Simulation summary

* Zn2CoV2O8 (#64): HSE06, on the structure from r2SCAN+U, of the electrons alone, at long wavelengths index of refraction (n) 2.093, linear birefringence 0.019
* NdZrH4 (#123): DFT (r2SCAN) V/N 11.2 Å³/atom
* MgCdZn2S4 (I-42m): DFT (r2SCAN) formation energy per atom -1.09 eV per atom
* Cd5OSe4 (#119): DFT (r2SCAN) κ_L along the highest-κ direction at room temperature (r2SCAN, BTE) 3.12 W/m·K
* (101) In5As3Se3 surface (#8): r2SCAN+rVV10 surface energy per unit area 0.64 J/m²
* LiZrSe2 (#164): G₀W₀@r2SCAN G0W0 quasiparticle lifetime of electrons 2 eV above the Fermi level 1.8 fs, inelastic mean free path (IMFP) of 2 eV electrons from G₀W₀ 0.8 nm, inelastic mean free path (IMFP) of 5 eV electrons from G₀W₀ 1.2 nm, τ_h at 2 eV (G₀W₀) 13.9 fs, G0W0 hole inelastic mean free path at 2 eV 6.8 nm
* Sm2Mn2Fe15 (#166): DFT (r2SCAN) (remark: 4f moments left out) net magnetization 2.36 μB/atom
* CaLaCrVO6 (#7): hybrid DFT (HSE06) computed band-gap energy 2.76 eV